{"formula": "amorphous InGaZnO4", "case": "Zn atom (bonded to 4 O; 3.73 Å from the defect) at interstitial H (charge -1; as a hydroxyl; nearest metals Zn at 2.4 Å, Zn at 2.4 Å, Zn at 2.5 Å, In at 2.7 Å and Ga at 2.8 Å)", "xc": "HSE06 on r2SCAN geometries", "remark": "such values missed their lab check; a learned potential made the glass; metals trap two of the electrons, and in HSE06 such forms are almost never as stable as charge +1; includes a lasting rearrangement of the glass", "electric quadrupole interaction constant C_Q(⁶⁷Zn) [MHz]": 23.7}